Simulation summary

r2SCAN run on NbSe5 [Cmcm], sheet, 3 layers finished: density of states within about 0.2 eV of the Fermi level = 0.305 states/eV per atom
PBEsol run on GaCrVTa5 [Pmm2] finished: energy of formation = -0.03 eV/atom
LDA run on Al3Pd2Nb(1 0 1) surface [P4/mmm], 8.5-Å-thick slab (remark: doubtful: it includes the strain energy of another functional's geometry) finished: surface energy = 2.18 J/m2
WC run on ZrHfB4(11-20) surface [P6/mmm], 9.4-Å-thick slab finished: density of states within about 0.2 eV of the Fermi level = 0.452 states/eV per atom
r2SCAN run on Mo3Ni2O8 [P6_3mc], gallium incorporated on the nickel sublattice (4-fold site), on 1 of 4 sublattice sites finished: lattice constant a = 5.743 Å, lattice constant c = 9.829 Å, mean distance from the doped site to its 4 nearest neighbours = 1.860 Å, change in volume per atom = -0.242 %
HSE06 run on NiCo2PdGe2 [P3m1], platinum incorporated on the nickel sublattice, on 1 of 6 sublattice sites (remark: doubtful) finished: net spin moment of the cell = 19.26 μB
optB88-vdW run on Pt4IrMg5 [P4/mmm] (remark: doubtful) finished: density of states within about 0.4 eV of the Fermi level = 0.350 states/eV per atom
HSE06 run on Ge8S3Se4Te [Cm] finished: calculated widest gap near the Fermi level = 0.372 eV, calculated gap between filled and empty levels = 0.372 eV
r2SCAN run on Hg3ZnV12N2 [I4mm] finished: energy of formation = -0.24 eV/atom
PET-OMat-S (machine-learned potential) run on CuMgP [P-62m] finished: energy of formation = -0.43 eV/atom
rVV10 run on VMoS3Te [P3m1], chromium incorporated on the molybdenum sublattice (3-fold site), on 1 of 6 sublattice sites finished: density of states within about 0.4 eV of the Fermi level = 0.348 states/eV per atom, spin polarisation near the Fermi level = -32.36 %, net spin moment of the cell = 4.899 μB, largest spin moment on one atom = 0.798 μB
HSE06 run on FeGe2(1 0 0) surface [I4/mcm], 8.7-Å-thick slab finished: net moment = 0.80 μB/atom